r²SCAN predicts that substitutional sodium on the potassium site (NaK) in InKH [No. 166] (substitution level 1/8) has a substitution energy of 0.40 eV.
PBEsol predicts that substitutional lead on the germanium site (PbGe) (site 3 of 3) in Rh4Ge3Si [No. 6] (substitution level 1/12) has a substitution energy of 1.50 eV.